- Ag3SbS3 (P212121): DFT (r2SCAN) bulk modulus B_0 30 GPa
- Hf8Ti16O47Te (Cm): DFT (r2SCAN) ΔH_f -3.39 eV/atom
- Ir1 Mo2 Nb3 Te8 (P1, #1): r2SCAN+rVV10 mass density 7.61 g cm⁻³, energy above the convex hull of competing phases 84 meV per atom, E_coh 4.67 eV/atom, electronic density of states at the Fermi level N(E_F) 0.28 per eV per atom
- Nb2 Pd1 Se6 (Cmc2_1, #36): r2SCAN+rVV10 ΔH_f -0.80 eV/atom
- Ba1 P10 (Cmc2_1, #36): DFT (r2SCAN) ΔH_f -0.34 eV/atom
- Cu3 Ga1 Ni1 (Cm, #8), (11-2) surface plane, slab: large: DFT (r2SCAN) E_ads(H) from r2SCAN -0.59 eV, r²SCAN adsorption energy of CH3 0.57 eV, r2SCAN adsorption energy of H relative to that of CH3 -1.15 eV
- Li2 Mg1 Se4 Sn1 (P2_1, #4): r2SCAN+rVV10 volume per atom 25.5 A^3/atom
- Au5 Ba4 Mg1 (P2_1/m, #11): DFT (r2SCAN) net magnetization 0.00 Bohr magnetons per atom